Simulation summary

1. (101) tetragonal Zr2Ir surface [I4/mcm, #140], 8.5 Å thick film: DFT (LDA) vacuum work function 3.46 eV
2. (110) rocksalt ZrN surface, 13.0 Å thick film: DFT-PBE near-Fermi-level density of states (DOS, window half-width ≈ 0.2 eV) 0.453 states/eV per atom
3. (11-20) trigonal In2GaAlN4 surface [P3m1, #156], 8.4 Å thick film: PET-OMat-S (machine-learned potential) γ_surf 1.27 J m-2
4. γ-Ni: AM05 magnetization M 0.65 μ_B/atom; vs experimental value: saturation moment per atom 0.6 μB (bulk value)